DFT results

crystal; space group; case; theory; remark; result
Sn-doped m-ZrO2 (space group P21/c), 3.12 cat.% Sn, with uncompensated O vacancies at 1.56% of O sites; -; stress-free, one quasi-random Zr31SnO63 cell; DFT-LDA; not checked against measurements; "minimum pseudocubic lattice parameter 5.070 Å; intermediate edge length of the pseudocubic cell 5.193 Å; largest pseudocubic lattice parameter 5.232 Å"
monoclinic HfZrO4; Pc; pair made of an O monovacancy and substitutional Al on the Zr site, polar orthorhombic phase, Hf and Zr in alternate (001) planes, charge -1, on the O site with 2 Hf at 2.12 to 2.24 Å and 2 Zr at 2.15 to 2.26 Å, atom: Al with 6 O at 1.90 to 2.13 Å, part of the defect; r2SCAN meta-GGA; the vacancy's electrons may be shared out unevenly; Al Bader charge q (ground state) 2.52 e
EtOH adsorbed on Ru(0001), with a full layer of H in fcc hollows; -; coverage 0.99 per nm², intact; RPA@PBEsol//r2SCAN+rVV10; not checked against measurements; E_ads (negative for stable adsorption) -0.20 eV
diamond cubic Si; Fd-3m; Mn interstitial, charge +1, spin 2, about C3v symmetry, nucleus: Si with 4 Si at 2.34 to 2.41 Å and 1 Mn at 2.47 Å, 2.47 Å from the atom with the most spin, mean of 3 alike; DD-PBE0 on HSE06 geometries; -; spin density integrated over the atom's Voronoi cell 0.061 electrons
CNH2* → CNH* + H* on Mo(110); -; -; harmonic transition-state theory on RPBE//rev-vdW-DF2; -; "log₁₀ of the forward rate constant kf (s⁻¹) at 200 °C 2.3; log₁₀ of the forward rate constant kf (s⁻¹) at 300 °C 4.2; log₁₀ of the forward rate constant kf (s⁻¹) at 400 °C 5.6; lg(k_rev/s⁻¹) at 300 °C, site-normalised, unit coverages -1.4"
reaction of the F⁻ anion with the silicon nitride model compound Si(NH2)2F-NHSiH3 to break the Si–N bond under aqueous conditions; -; 1 further explicit water, etchant at 1 mol/L, associative path; PBE0-D3(BJ)/SMD//B3LYP-D4; "this method missed its lab check; the change with temperature is unreliable; with so few waters the separated reactants lie too high, so the etchant seems too reactive; ωB97M-V's Si-N barriers are far below those from measured etch rates"; log10 of the reaction rate per bond in 1/s from the Eyring equation at 80 °C with 1 M etchant 0.2
the gas-phase dissociative electron attachment e⁻ + Ir(hfac)(CO) → Ir(CO) + hfac⁻; -; hfac: hexafluoroacetylacetonato; ωB97M-V//ωB97X-D3(BJ); not checked against measurements; reaction threshold energy from thermochemistry at 0 K -0.33 eV
gaseous Mo(CO)3(PF3)⁻; -; anion of: tricarbonyl(trifluorophosphine)molybdenum; ωB97M-V//ωB97X-D3(BJ); -; multiplicity of the electronic ground state 2
Zn at the coincidence interface of Cu(111) with Ru(0001); -; one solute atom per 0.72 nm², matched at 13:12 surface cells, rotated by 16.1°, Ru strained by -2.7% and -2.7%; r2SCAN meta-GGA; "this method missed its lab check; an idealized interface, with no sites tried inside the Ru; the conductor would break within itself first"; "Rice-Wang embrittlement energy per solute atom, signed negative for embrittlers and positive for cohesion enhancers, solute ending up on the Cu fracture surface -0.10 eV; change in work of separation per unit area (solute on the Cu fracture surface) -0.02 J/m2"
cubic diamond (C); -; B–vacancy pair, charge -1, spin 1, about C3v symmetry, nucleus: C with 4 C at 1.54 to 1.56 Å, 2.46 Å from the atom with the most spin, mean of 3 alike; HSE06 hybrid DFT; -; "A(¹³C) principal value (smallest in magnitude) 11.3 MHz; ¹³C hyperfine tensor eigenvalue with the second-largest absolute value 11.5 MHz; ¹³C hyperfine principal value Azz (largest in magnitude) 17.1 MHz; core spin-polarisation contribution to the ¹³C Fermi contact term -1.71 MHz"
a-HfO2 (6.7 OH/nm²); -; "reaction O-H* + Ru(EtCp)2 → O-Ru(EtCp)* + EtCpH (Ru(EtCp)2 = bis(ethylcyclopentadienyl)ruthenium) at a full inhibitor layer of butanethiol (bound by BuSH + OH* → C4H9S* + H2O; 3.3 per nm²), less one molecule per cell,, 1.19 nm² cell"; rev-vdW-DF2//r2SCAN+rVV10; "not checked against measurements; a lower path may exist; one patch of a glass that a learned potential made"; "apparent barrier (transition state vs. separated reactants) 1.28 eV; transition-state energy relative to the adsorbed state 2.27 eV; transition-state destabilization by the inhibitor (positive if raised), inhibited minus uninhibited surface at their respective best sites 0.46 eV"
amorphous In-Ga-Zn oxide (In:Ga:Zn = 2:1:3); -; "Zn atom (neighbours O at 1.92, 2.09 and 2.13 Å; H at 1.54 Å; nearest metal Zn at 3.04 Å; 1.54 Å from the defect) at an O vacancy holding one H (charge -1; as H on metal; the missing O was bonded to 1 In, 2 Ga and 1 Zn; nearest metals Ga at 1.3 Å, In at 1.7 Å, Zn at 2.7 Å, Ga at 3.1 Å and Zn at 3.3 Å)"; r2SCAN meta-GGA; "not checked against measurements; a learned potential made the glass; metals trap two of the electrons, and in HSE06 such forms are almost never as stable as charge +1; without the cell's charged background, about 0.2 eV higher per unit of positive charge; with the core hole its sign may differ"; "initial-state ΔBE(Zn 1s) vs. the Zn mean in the defect-free film 0.29 eV; initial-state Zn 1s core-level shift (CLS) from the same atom's binding energy in the pristine structure 0.36 eV"
2×1 reconstruction of the clean Si(001) surface; -; "reaction BH3(g) → BH2* + H* (dissociative adsorption; BH2 goes to the Si atom and H to the P atom) at the two atoms of one dimer (bare Si and bare P), 2.36 nm² cell"; r2SCAN+rVV10; -; "ZPE contribution to the surface reaction barrier Ea, referenced to the adsorbed reactant -0.08 eV; ΔZPE of the transition state relative to the separated reactants 0.03 eV; change in zero-point energy on adsorption, before reaction 0.11 eV; ZPE contribution to the overall reaction energy, from the separated reactants to the product 0.08 eV"
monoclinic InGaZnO4; P2/m; pair made of substitutional Si on the Ga site and substitutional Al on the Ga site, Ga and Zn ordered in rows, charge +1, C1 but nearly Cs symmetry, local vibrational mode: the 5th highest of 6; r2SCAN meta-GGA; its lab check passed, but had no case like this; "harm. freq. 789 cm-1; wavenumber ν̃ in the harmonic approximation (Si-30 replacing Si-28 on the defect's Si site) 785 cm-1; harmonic LVM frequency with one ¹⁶O located 1.74 Å from the defect Al replaced by ¹⁸O 765 cm-1"
a-SiOCN containing 11 at.% H (Si40O40N18C10H14 cell); -; reaction Si-O + NH3 → Si-NH2 + H-O of one molecule with one Si-O bond, at one 1.65 Å bond picked for a low transition state and for a low product, with the attacked Si bonded to 2 O and 2 N, and the leaving O to 2 Si at an angle of 134° to the bond; transition-state theory on r2SCAN+rVV10; "not checked against measurements; the glass is a bond-switching model; may be several orders of magnitude too high; no tunnelling or back reaction"; "log10 rate coefficient (s⁻¹, molecule already at the bond, 25 °C) -4.9; log10 of the number of reactions per bond per second at 25 °C when equilibrated with the gas at 1 bar -4.9"
Ti(N(CH3)2)4 adsorbed on Si/Ti-terminated C54-TiSi2(131) (axes a < b < c); -; -; optB88-vdW//rev-vdW-DF2; "the same calculation in rev-vdW-DF2 missed its lab check; some starts fell apart, so it may be short-lived"; "adsorption energy (negative values indicate binding) -2.90 eV; formation energy w.r.t. Ti(s) + CH4(g) + NH3(g) + H2(g) 2.56 eV"